DFT results

When Au dopant on the Si lattice site at the positive (interstitial) Frank partial in cubic silicon [Fd-3m, no. 227] (Burgers vector 1/3⟨111⟩, line along ⟨110⟩, fault plane (111), core structure: 5/7 ring, with every atom fourfold, one defect per 15.4 Å of line) is calculated with r2SCAN (remark: this method missed its lab check), the defect–dislocation interaction energy at EF = Eg/2 above the VBM, attraction counted as positive, charge -1 at the core and 0 in bulk is 2.02 eV and the binding energy to the dislocation in charge state -1 (positive = attractive) is 2.13 eV.